Computed values

* gaseous Hf(NMe2)4(OMe2): PBE0-D3(BJ) shortest Hf-N bond in the coordination sphere of the central atom 2.048 angstrom, maximum Hf-N distance between the central atom and its ligands 2.062 angstrom, distance from the central Hf to the ligand O atom 2.504 angstrom, IAO net atomic charge on the central hafnium atom 1.37 e, Q_Bader of the central Hf 2.49 e